Computed values

## α-cristobalite SiO2(101) with 2.4 OSiMe3 and 2.4 OH per nm², C atom (in a molecule with no bond to the surface; bonded to 3 H and C; one of 3 alike) of intact adsorbed (3-aminopropyl)triethoxysilane, coverage 0.61 per nm²
HSE06 ΔSCF on r2SCAN+rVV10 geometries results
remark: not checked against measurements; one of several forms of this termination
core-level C 1s binding-energy shift (relative to C bonded to 3 H and C in gaseous APTES): -0.27 eV

## non-crystalline Al2O3 carrying 7.2 OH per nm² of surface, C atom (bonded to 2 H, N and C; one of 8 alike) of intact adsorbed Hf(NEt2)4, coverage 0.45 per nm²
PBEsol ΔSCF on r2SCAN+rVV10 geometries results
remark: not checked against measurements; one small patch, and a learned potential made the glass; the surface is metastable, as it has a lower form; at best metastable, as a reacted form is lower
core-level C 1s binding-energy shift (relative to C bonded to 2 H, N and C in gaseous Hf(NEt2)4, a mean over 8 such atoms): -0.87 eV